DFT results

[TASK] SrCaO2 (strontium calcium oxide) [#141], +3% uniaxial deformation along [110]: calculated smallest direct gap = 5.004 eV
[CAM-B3LYP] CdHg2ZnS4 [P3m1], on the lattice of MgHg2ZnS4: calculated smallest direct gap = 3.866 eV